First-principles data

formula & symmetry & case & functional & remark & result \\
\hline
BiCuO2 & P21/m & Bi on Cu's site & r2SCAN+rVV10 with HSE06 band edges & further charges may be stable & (2+/+) defect level above the top of the valence band 1.78 eV; (2+/+) defect level below the bottom of the conduction band 0.05 eV; (+/0) defect level above the top of the valence band 1.82 eV; (+/0) defect level below the bottom of the conduction band 0.01 eV \\
YNi2B2C(112) & I4/mmm & B termination above YNi2C & r2SCAN & - & work function φ 3.99 eV \\
GeO2 & - & N migration by the interstitial mechanism, rutile, charge -1 & RPA+ on r2SCAN's orbitals & this method missed its lab check & activation energy for 3D migration 2.04 eV \\
W7Mo & Im-3m & (100) surface, ending in half a plane of W over W3Mo & r2SCAN & - & surface energy γ 4.18 J/m2 \\
Ba2CaReO6(111) & P-1 & Ca termination above Ba and, on the other side, Ba termination above 3 O & r2SCAN & - & mean surface excess energy per unit area 1.10 J/m2; average tensile surface stress (τ11 + τ22)/2 1.3 N/m \\
Al2Se3 & Cc & aluminum self-interstitial (Al_i), in the growth regime where the defect forms most readily & r2SCAN+rVV10 with HSE06 band edges & - & defect formation energy at mid-gap 1.54 eV \\
BaY2S4(100) & Pnma & Ba termination above S & r2SCAN+rVV10 & - & directionally averaged tensile surface stress -0.1 N/m \\
InGaZnO4 & P2/m & nitrogen dopant on an oxygen site neighboring an indium vacancy defect (N_O–Vac_In), chemically ordered alloy & PBE0 & - & pairing energy for N_O^0 + Vac_In^3- → (N_O-Vac_In)^3- (energy released on pairing) -0.19 eV \\
Cs2Zn(N3)4(010) & Pca21 & Cs (out of Cs2N2) termination above a half-occupied layer of N, a half-occupied layer of N, a half-occupied layer of N, CsN2 (out of Cs2N2) and N, from the bulk band edges & r2SCAN & - & electron affinity (EA) 0.34 eV \\
CsK2Sb & Fm-3m & O on Sb's site & r2SCAN+rVV10 with HSE06 band edges & - & zero-phonon transition energy for hole capture by the q = 0 defect 0.91 eV; Franck–Condon relaxation energy on hole trapping by the 0 charge state 0.34 eV; avg. phonon energy (h⁺ capture at q = 0) 24 meV; lower bound on the electron–phonon coupling strength (Huang–Rhys S) for hole capture at defect charge 0 14.1; classical barrier ΔEb for non-radiative hole capture in the 0 charge state 0.23 eV; vertical emission energy for radiative hole capture by the 0 state 0.56 eV \\
BaTe2 & I4/mcm & (112) surface, ending in half a plane of Ba2Te2 over Te, from the bulk band edges & HSE06 & - & electron affinity (EA) 2.85 eV \\
NpB4 & P4/mbm & (110) surface, ending in Np2B2 over B & r2SCAN & - & work function φ 2.67 eV \\
ordered Ba0.5Sr0.5HfO3(110) & I-42m & BaSrO2 termination above O and, on the other side, O termination above Hf2O2 & r2SCAN & - & mean surface excess energy per unit area 1.23 J/m2; occupied surface-state level above the bulk VBM 0.76 eV; average tensile surface stress (τ11 + τ22)/2 1.8 N/m \\
H-type La2Si2O7 & - & oxygen vacancy defect (Vac_O), on the 2i (0.06, 0.98, 0.15) site & DD-RSH-CAM & further charges may be stable & (2+/+) defect level above the top of the valence band 3.89 eV; (2+/+) defect level below the bottom of the conduction band 4.66 eV; (+/0) defect level above the top of the valence band 4.67 eV; (+/0) defect level below the bottom of the conduction band 3.88 eV; (0/-) defect level above the top of the valence band 7.36 eV; (0/-) defect level below the bottom of the conduction band 1.19 eV \\
NaCl-type NpP(111) & - & a half-occupied layer of P termination above Np & r2SCAN & - & surface energy γ 1.49 J/m2 \\
BN & F-43m & silicon dopant on a nitrogen site (Si_N) & DD-RSH-CAM & - & (0/-) defect level above the top of the valence band 3.32 eV; (0/-) defect level below the bottom of the conduction band 3.24 eV \\
Cs2LiAl3F12 & R-3m & fluorine self-interstitial (F_i) & HSE06 & - & (+/0) defect level above the top of the valence band 1.48 eV; (+/0) defect level below the bottom of the conduction band 8.13 eV; (0/-) defect level above the top of the valence band 2.77 eV; (0/-) defect level below the bottom of the conduction band 6.84 eV \\
Sc10Ge6C & P-31m & (10-11) surface, ending in Sc over Ge & r2SCAN & - & Sc surface-atom displacement along the outward normal, referenced to the slab center -0.20 angstrom \\
Cu2MgIn2S5(312) & Cm & Cu2MgIn2S5 termination above Cu2MgIn2S5, from the bulk band edges & r2SCAN & - & E_vac − E_VBM 5.03 eV \\
NaGe2VO6(100) & C2/c & a half-occupied layer of NaV termination above O & r2SCAN+U & - & sphere-integrated magnetic moment of the topmost vanadium atoms 1.42 μB \\
ordered CuGaTe0.5S1.5 & C2 & nitrogen dopant on a sulfur site (N_S), 2b site (0, 0.78, 0.5), under growth conditions most favorable to the defect & r2SCAN with HSE06 band edges & - & defect formation energy at mid-gap 1.68 eV \\
Sr2YTaO6 & P21/c & (10-1) surface, ending in O over O and O & r2SCAN & - & occupied surface-state level above the bulk VBM 0.49 eV; directionally averaged tensile surface stress 1.6 N/m \\
AlTi3N4 & Pm-3m & Vac_N migration, path: the easiest & r2SCAN on a learned potential's paths & - & Em 3.12 eV \\
AlVO4 & P-1 & O vacancy, site 2i at 0.16 0.37 0.67 & r2SCAN with HSE06 band edges & further charges may be stable & zero-phonon transition energy for electron capture by the q = +2 defect 2.61 eV; dFC (electron capture, initial charge state +2) 0.91 eV; average phonon energy ⟨ħω⟩ for electron trapping at a defect of charge +2 77 meV; lower limit on the Huang–Rhys factor for electron capture by a center of charge +2 11.9; configuration-coordinate crossing-point barrier for electron capture by the +2 charge state 0.79 eV; vertical emission energy for radiative electron capture by the +2 state 1.70 eV \\